Compound & Space group & Functional & Remark & ΔEf [eV atom⁻¹] \\
\hline
AuMgCsSe2 & Cmme, #67 & MACE-MPA-0 (machine-learned potential) & - & -1.0 \\
GaInCdSiO6 & R3, #146 & WC & - & -1.9 \\
CaPdGaGe & R3m & SCAN+rVV10 & doubtful: it includes the strain energy of another functional's geometry & -0.7 \\
Ir2Si3 & P-3m1 & OFR2 & - & -0.4 \\
InK4I5 & I4/m, #87 & r2SCAN & - & -1.6 \\
AlBNSb & Pmm2, #25 & HSE06 & - & 0.0 \\
ordered AgAl0.5Ga0.5S0.5Se1.5 & P1, #1 & PET-OMAD-S (machine-learned potential) & - & -0.5 \\
Ti2SnZrTe8 & C2/m, #12 & r2SCAN+D3(BJ)-ATM+SOC & doubtful: it includes the strain energy of another functional's geometry & -0.7 \\
Ag3Au5 & Amm2 & MACE-MPA-0 (machine-learned potential) & - & 0.0 \\
Sc2LaNC2 & P-3m1, #164 & r2SCAN & - & -0.6 \\
In3Al2SbAs4 & R3m & r2SCAN & - & -0.4 \\
ScCoNiB2 & I-4m2 & SevenNet-0 (machine-learned potential) & - & -0.6 \\
V2CSn MAX phase & P63/mmc & MS1 & doubtful: it includes the strain energy of another functional's geometry & -0.4 \\
ordered La3N2Se0.5S0.5 & C2/m, #12 & r2SCAN & - & -1.8 \\
Pd5RuGeSi2 & Amm2, #38 & MACE-MPA-0 (machine-learned potential) & - & -0.5 \\
TiPdGe & P-6m2 & PBEsol & - & -0.7 \\
AuLa2 & R-3m, #166 & PBEsol & - & -0.4 \\
PdHfSc2 & P4/mmm, #123 & PET-OMat-S (machine-learned potential) & - & -0.4 \\
Ga2InYN4 & I-4, #82 & PET-OMat-S (machine-learned potential) & - & -0.6 \\
Mg2AlIn3O8 & R-3m & r2SCAN & - & -2.4 \\
LaCaPtAl & R3m & HSE06 & doubtful: it includes the strain energy of another functional's geometry & -0.7 \\
BeCa3N2O & P4/mmm, #123 & SevenNet-0 (machine-learned potential) & - & -1.6 \\
HgZn2Ge3As6 & C2, #5 & r2SCAN+SOC & doubtful: it includes the strain energy of another functional's geometry & -0.1 \\
ordered Al0.25Ga0.75SF & P3m1, #156 & rVV10 & - & -1.7 \\